DFT results

Si-terminated HfSi(210) (lattice constants b < c < a) with adsorbed SiIN(CH3)2
functional: rev-vdW-DF2
remark: this method missed its lab check; some starts fell apart, so it may be short-lived
formation energy (against CH4(g), NH3(g), SiH4(g), HI(g) and H2(g)): -1.07 eV